When orthorhombic HgMgH₃F in Amm2 (P = 8 GPa) is calculated with GLLB-SC, the computed E_gap is 1.42 eV.
When monoclinic PtPdCo₂ in P2₁/m (lattice fixed to that of Co₂PdNi) is calculated with r2SCAN, the computed E_gap is 0.00 eV.
We ran r2SCAN on monoclinic Sc₃BAlN₅ in Cm and found that its computed E_gap is 1.13 eV.
When monoclinic Al₇InN₈ in Cm is calculated with HSE06@PBE, the computed E_gap is 4.46 eV.